{"formula": "clean GaAs (111)A substrate with the (2×2) surface structure", "case": "neutral Bi atom on As's site, 1.66 nm² cell", "xc": "HSE06-D3(BJ)//r²SCAN+rVV10", "remark": "r2SCAN+rVV10 missed its lab check", "segregation energy from the sixth atomic layer to the second atomic layer (a fourfold site), negative if favourable [eV]": -0.31, "layer-6-to-layer-2 threefold-site segregation energy, negative if favourable [eV]": -0.62, "fourth-layer segregation energy, referenced to the sixth layer, negative if favourable [eV]": -0.09}